Calculations on Sr₃SiO (No. 62) with DFT-r2SCAN yield a maximum first-shell Si–neighbour separation r_max of 3.545 Å.

With DFT-r2SCAN, we obtain for Ti3Ni4Ge2Si2 (Immm) (-2% biaxial strain in the (001) plane) a maximum first-shell Si–neighbour separation r_max of 2.279 Å and an out-of-plane strain normal to (001) of 1.249 %.

With DFT-r2SCAN, we obtain for ordered Y₂Si₂.₅Ge₀.₅ (No. 12) (+0.5% uniaxial strain along [001]) a maximum first-shell Si–neighbour separation r_max of 3.021 Å and an average lateral strain of -0.107 %.

With DFT-r2SCAN, we obtain for Ag₅Si (No. 38) (+3% uniaxial strain along [100]) a maximum first-shell Si–neighbour separation r_max of 2.926 Å and an average lateral strain of -1.002 %.

With r2SCAN+rVV10, we obtain for PdSiSe₃ (No. 12) (-2% uniaxial strain along [100]) a maximum first-shell Si–neighbour separation r_max of 2.306 Å.

Calculations on Hf₃SiO (No. 63) with DFT-r2SCAN yield a maximum first-shell Si–neighbour separation r_max of 2.783 Å.

Calculations on orthorhombic tridymite (SiO₂) (No. 20) (+1.6% biaxial strain in the (010) plane) with DFT-HSE06 yield a maximum first-shell Si–neighbour separation r_max of 1.609 Å.

With DFT-HSE06, we obtain for Ag₂HgSiS₄ (No. 31) (-4.5% biaxial strain in the (001) plane) a maximum first-shell Si–neighbour separation r_max of 2.118 Å and an out-of-plane strain normal to (001) of 3.989 %.

With DFT-r2SCAN, we obtain for V₄Ru₈Ga₃Si (No. 47) (-1% uniaxial strain along [010]) a maximum first-shell Si–neighbour separation r_max of 2.563 Å and an average lateral strain of 0.302 %.

Calculations on X2 phase Y₂SiO₅ (+0.5% biaxial strain in the (010) plane) with DFT-r2SCAN yield a maximum first-shell Si–neighbour separation r_max of 1.647 Å and an out-of-plane strain normal to (010) of -0.221 %.

Calculations on Zr₃Ni₄Ge₂Si₂ (No. 71) (+1% biaxial strain in the (010) plane) with DFT-r2SCAN yield a maximum first-shell Si–neighbour separation r_max of 2.368 Å and an out-of-plane strain normal to (010) of -0.701 %.

With DFT-HSE06, we obtain for Ag₂HgSiS₃Te (No. 8) (-1% biaxial strain in the (010) plane) a maximum first-shell Si–neighbour separation r_max of 2.131 Å and an out-of-plane strain normal to (010) of 1.159 %.